| compound | functional | remark | log10 of the forward rate constant in s⁻¹ at 200 °C | log10 of the forward rate constant in s⁻¹ at 300 °C | log10 of the forward rate constant in s⁻¹ at 400 °C | log10 kb (s⁻¹ per site, unit coverages) at 300 °C |
|---|---|---|---|---|---|---|
| elementary step CH₃NHC* + * → CH₃NC* + H* on Ru(0001) | harmonic transition-state theory on r2SCAN+rVV10//rev-vdW-DF2 | the same calculation in rev-vdW-DF2 missed its lab check on barriers | 2.8 | 4.7 | 6.0 | 3.8 |